Computed values

NpP2S6 (P42/m) was studied in r2SCAN+rVV10 shifted to the HSE06 gap, where its ordinary-ray index of refraction at a wavelength of 589 nm equals 2.60 and its RI at 589 nm (along c) equals 2.92. Hf2Cr3Ir (P6_3/mmc, #194) was studied in r2SCAN meta-GGA, where its plasma frequency ωp equals 2.30 eV, its root mean square (RMS) electron velocity on the Fermi surface equals 2.14 ×10⁵ m/s, its electrical resistivity times electron MFP equals 22.2 ×10⁻¹⁶ Ω m², its ħω_p,min equals 2.26 eV, its ħω_p (max) equals 2.38 eV and its product of resistivity and electron mean free path along the most favourable axis equals 20.9 ×10⁻¹⁶ Ω m². ZrV2B2 (I4/mmm, #139) was studied in r2SCAN meta-GGA, where its Zr 4d PDOS per atom integrated over occupied states equals 2.9, its barycentre of the filled part of the Zr 4d band referenced to the Fermi energy equals -2.54 eV, its V 3d PDOS per atom integrated over occupied states equals 3.9, its barycentre of the filled part of the V 3d band referenced to the Fermi energy equals -1.61 eV, its B 2p PDOS per atom integrated over occupied states equals 2.6 and its barycentre of the filled part of the B 2p band referenced to the Fermi energy equals -3.04 eV. Within r2SCAN meta-GGA, La3AgAl3Si2 (P-62m, #189) is found to have an ε2^inter(0.5 eV) of 37, an ε2^inter(0.75 eV) of 31, an ε2^inter(1 eV) of 39, an ε2^inter(1.25 eV) of 34, an ε2^inter(1.5 eV) of 30 and an ε2^inter(2 eV) of 28. Within r2SCAN meta-GGA, CaCu2AlSi (Imm2, #44) is found to have an EFG tensor eigenvalue Vzz for Ca of 1.48 ×10²¹ V/m², an asymmetry parameter η of the Ca EFG tensor of 0.24, a Ca quadrupolar coupling constant CQ (absolute value) of 1.46 MHz, a Ca NQR frequency ν_NQR (highest line) of 0.311 MHz, an EFG tensor eigenvalue Vzz for Al of -0.78 ×10²¹ V/m² and an asymmetry parameter η of the Al EFG tensor of 0.44. Sc2CoAg (P4/mmm, #123) was studied in r2SCAN meta-GGA, where its Sc–Co nearest-neighbor distance equals 2.73 angstrom and its Sc–Ag nearest-neighbor distance equals 2.98 angstrom. Ag2(NH3)4SO4 (P-42_1c, #114) was studied in r2SCAN+rVV10, where its Ag 4d PDOS per atom integrated over occupied states equals 9.8, its normalized first moment of the occupied Ag 4d projected density of states about the VBM equals -2.70 eV, its O 2p PDOS per atom integrated over occupied states equals 4.9, its normalized first moment of the occupied O 2p projected density of states about the VBM equals -3.86 eV, its N 2p PDOS per atom integrated over occupied states equals 4.4 and its normalized first moment of the occupied N 2p projected density of states about the VBM equals -6.02 eV. C4H4N4O2 (Pccn) was studied in HSE06 hybrid DFT, where its calculated lowest direct bandgap equals 3.48 eV and its calculated band gap in the presence of spin-orbit coupling equals 3.29 eV.